Computed values

| formula | space group | system | theory | remark | result |
|---|---|---|---|---|---|
| 4H-silicon carbide | P6₃mc, No. 186 | Si-site B adjacent to Si-site vanadium, 4H polytype, charge -1, spin 1/2, on the hexagonal site of Si and the quasi-cubic site of Si, about C1 symmetry, nucleus: Si with 4 C at 1.88 to 1.90 Å, 3.01 Å from the atom with the most spin | HSE06 | - | atomic spin population (Voronoi partitioning) 0.005 electrons; site-projected net spin of s character (PAW sphere) 0.002 electrons; Np↑ − Np↓ in the atom's PAW sphere 0.003 electrons |
| HfO2 | Pca21 | La on Hf's site next to Ta on Hf's site, charge +1, spin 1/2, about C1 symmetry, nucleus: Hf with 7 O at 2.02 to 2.24 Å, 2.09 Å from the atom with the most spin | PBEsol on HSE06 geometries | a lower, rearranged state exists; the electron may be partly the host's own | atomic spin population (Voronoi partitioning) -0.008 electrons |
| diamond cubic silicon | - | Se–Zn defect pair (Se(Si)–Zn(Si)), charge +1, spin 1/2, about Cs symmetry, nucleus: Se with 3 Si at 2.44 to 2.45 Å and 1 Zn at 2.62 Å, part of the defect, 3.99 Å from the atom with the most spin | PBEsol on HSE06 geometries | probably depends on the cell's size | atomic spin population (Voronoi partitioning) 0.006 electrons |